bimolecular gas-phase insertion step SiF₂ + MoO₂Br₂ → MoO₂(SiBrF₂)Br by ωB97X-D3(BJ) → length of the first reactant's molybdenum–bromine bond undergoing reaction 2.38 angstrom, MBO(Mo–Br) for the reacting bond in the first reactant 1.03, Hirshfeld charge of Mo in the first reactant 0.83 e
gaseous MoBr by PBE0-D3(BJ) → interatomic distance between the central molybdenum atom and the bromine atom of the ligand 2.434 angstrom, intrinsic atomic orbital partial charge on the central molybdenum 0.45 e, central-atom Mo charge from Bader charge analysis 0.58 e
gas-phase reaction MoO2Br2 + Si(NH2)(OSiH3)3 → MoO2(NHSi(OSiH3)3)Br + HBr, second reactant: a molecular model of an amino group on oxide; surface modeled: silicon oxynitride by ωB97X-D3(BJ) → length of the first reactant's molybdenum–bromine bond undergoing reaction 2.38 angstrom, MBO(Mo–Br) for the reacting bond in the first reactant 1.03, Hirshfeld charge of Mo in the first reactant 0.83 e, second reactant's reacting H–N bond length 1.01 angstrom, Mayer bond order in reactant 2 of the H–N bond involved in the reaction 0.93
gas-phase reaction MoO2Br2 + SiF(OH)(OSiH3)2 → MoO2(OSiF(OSiH3)2)Br + HBr, second reactant: a molecular model of a silanol beside a fluoride; surface modeled: silica by ωB97X-D3(BJ) → length of the first reactant's molybdenum–bromine bond undergoing reaction 2.38 angstrom, MBO(Mo–Br) for the reacting bond in the first reactant 1.03, Hirshfeld charge of Mo in the first reactant 0.83 e, second reactant's reacting H–O bond length 0.96 angstrom, Mayer bond order in reactant 2 of the H–O bond involved in the reaction 0.93
MoO₂Br₂ + Zn(C₂H₅)₂ → MoO₂(C₂H₅)Br + Zn(C₂H₅)Br (gas-phase ligand exchange) by ωB97X-D3(BJ) → length of the first reactant's molybdenum–bromine bond undergoing reaction 2.38 angstrom, MBO(Mo–Br) for the reacting bond in the first reactant 1.03, Hirshfeld charge of Mo in the first reactant 0.83 e, second reactant's reacting Zn–C bond length 1.96 angstrom, Mayer bond order in reactant 2 of the Zn–C bond involved in the reaction 0.97, net atomic charge of Zn in the second reactant from Hirshfeld analysis 0.48 e